HISS gives calcium carbonate(0 0 1) (P-1) (d_slab = 12.5 Å) (remark: doubtful: it includes the strain energy of another functional's geometry) a surface energy of 0.39 J/m2. In experiments on CaCO3 (R-3c), the surface energy is 0.23 J/m² (experimental).
HSE06 predicts that the (0 1 0) face of Ca2Zn3Al intermetallic (Cm) (d_slab = 4.5 Å) has a density of states within about 0.2 eV of the Fermi level of 0.504 states/eV per atom.